Simulation summary

When the gas-phase dissociation GeH3(CF3) → GeH2(CF3) + H is calculated with B2GP-PLYP-D3(BJ)//ωB97X-D3(BJ) (remark: not checked against measurements), the ΔE$_{diss}$(0 K) is 3.56 eV.
We ran B2GP-PLYP-D3(BJ)//ωB97X-D3(BJ) on the gas-phase dissociation Al(MeCp)Me2 → AlMe2 + MeCp (remark: not checked against measurements) and found that its ΔE$_{diss}$(0 K) is 3.34 eV.
When the AlF$_{2}$ + NH$_{2}$ dissociation channel of the isolated AlF$_{2}$(NH$_{2}$) molecule is calculated with PBE0-D3(BJ)//ωB97X-D3(BJ) (remark: not checked against measurements), the ΔE$_{diss}$(0 K) is 4.40 eV.
We ran ωB97M-V//ωB97X-D3(BJ) on the gas-phase dissociation AuMe(CNMe) → Au(CNMe) + CH3 (CNMe: methyl isocyanide) (remark: not checked against measurements) and found that its ΔE$_{diss}$(0 K) is 3.48 eV.
We ran ωB97M-V//ωB97X-D3(BJ) on the gas-phase dissociation SiMe3(nBu) → SiMe3 + nBu (remark: not checked against measurements) and found that its ΔE$_{diss}$(0 K) is 3.89 eV.
When gas-phase BiCl$_{3}$ fragmenting into BiCl$_{2}$ and atomic chlorine is calculated with B2GP-PLYP-D3(BJ)//ωB97X-D3(BJ) (remark: not checked against measurements), the ΔE$_{diss}$(0 K) is 3.05 eV.
We ran r²SCAN-D4//ωB97X-D3(BJ) on the SiF + CF$_{3}$ dissociation channel of the isolated Si(CF$_{3}$)F molecule (remark: not checked against measurements) and found that its ΔE$_{diss}$(0 K) is 2.77 eV.
When gas-phase GeH$_{2}$Cl fragmenting into GeH$_{2}$ and atomic chlorine is calculated with CCSD(T)//ωB97X-D3(BJ) (remark: not checked against measurements), the ΔE$_{diss}$(0 K) is 2.96 eV.